DFT results

Task: estimate the LDA result for AlBAs2 [R3m] (-2% biaxial strain in the (0001) plane).
Answer: E_strained − E_unstrained 9.390 meV atom⁻¹ and mean in-plane normal stress in the tension-positive convention -4.385 GPa

Task: estimate the PBEsol result for AuInS2 [R-3m] (-1% uniaxial strain along [0001]).
Answer: E_strained − E_unstrained 1.382 meV atom⁻¹ and uniaxial stress σ (positive in tension) -1.873 GPa

Task: estimate the r2SCAN+D3(BJ) result for InSe [C2/m] (+1.5% biaxial strain in the (100) plane) (remark: doubtful: it relaxed to a cell whose proportions differ from the given one's by over 8%).
Answer: E_strained − E_unstrained 2.006 meV atom⁻¹ and mean in-plane normal stress in the tension-positive convention 0.775 GPa

Task: estimate the r2SCAN+D3(BJ) result for ZrTiSnS6 [P3m1] (+2% uniaxial strain along [11-20]).
Answer: E_strained − E_unstrained 3.489 meV atom⁻¹ and uniaxial stress σ (positive in tension) 2.536 GPa

Q: What does SOGGA11 give for tetragonal SiS2 [I-42d] (-1.6% biaxial strain in the (110) plane)?
A: The E_strained − E_unstrained is 2.481 meV atom⁻¹ and the mean in-plane normal stress in the tension-positive convention is -0.779 GPa.

Task: estimate the r2SCAN result for CsKWO2F4 [Cm] (+3% biaxial strain in the (001) plane).
Answer: E_strained − E_unstrained 3.885 meV atom⁻¹ and mean in-plane normal stress in the tension-positive convention 1.095 GPa

Task: estimate the PET-MAD-S 1.6 (machine-learned potential) result for PNO [I212121] (+1% biaxial strain in the (010) plane).
Answer: E_strained − E_unstrained 1.633 meV atom⁻¹ and mean in-plane normal stress in the tension-positive convention 1.976 GPa

Task: estimate the PET-MAD-S 1.6 (machine-learned potential) result for GaAl3N3P [Cm] (-3% biaxial strain in the (010) plane).
Answer: E_strained − E_unstrained 22.26 meV atom⁻¹ and mean in-plane normal stress in the tension-positive convention -9.312 GPa

Q: What does rVV10 give for LiSO3F [C2/m] (-0.75% biaxial strain in the (001) plane)?
A: The E_strained − E_unstrained is 0.253 meV atom⁻¹ and the mean in-plane normal stress in the tension-positive convention is -0.431 GPa.

Task: estimate the PBEsol result for MgHg3S2Te2 [R3m] (-2% biaxial strain in the (0001) plane).
Answer: E_strained − E_unstrained 5.788 meV atom⁻¹ and mean in-plane normal stress in the tension-positive convention -1.593 GPa

Q: What does r2SCAN+D3(BJ) give for InAl5As3P3 [P3m1] (-2% biaxial strain in the (0001) plane)?
A: The E_strained − E_unstrained is 10.39 meV atom⁻¹ and the mean in-plane normal stress in the tension-positive convention is -3.791 GPa.

Task: estimate the MACE-MPA-0 (machine-learned potential) result for AgCNS [Pnnm] (-1.5% biaxial strain in the (001) plane).
Answer: E_strained − E_unstrained 0.993 meV atom⁻¹ and mean in-plane normal stress in the tension-positive convention -0.491 GPa